- gamma-magnesium hydride in Pbcn, point defect Sc(Mg): the study of a defect in HSE06 (on r2SCAN's structures) defect acceptor charge transition level (CTL) relative to E_V from the HSE06 hybrid functional 4.62 eV, HSE06 depth of the defect's deepest level from the nearer band edge 1.40 eV, donor charge transition level below the conduction band edge in HSE06 1.40 eV
- Cu2Si2S5 in C2, point defect P(S): the study of a defect in HSE06 (on r2SCAN+rVV10's structures) defect acceptor charge transition level (CTL) relative to E_V from the HSE06 hybrid functional 0.79 eV, HSE06 depth of the defect's deepest level from the nearer band edge 0.79 eV